Calculated properties

formula  symmetry  case  functional  E_vac − E_VBM at the G0W0 level [eV]  one-shot GW electron affinity at the most stable facet [eV]
rhombohedral In4Ga3O9(AsO4)  R-3, #148  (0001) surface  band alignment in G0W0 (on r²SCAN's bands)  11.81  7.90
monoclinic Sn4O7(NO3)2  P21, #4  (100) surface  band alignment in G0W0 (on r²SCAN's bands)  9.58  6.26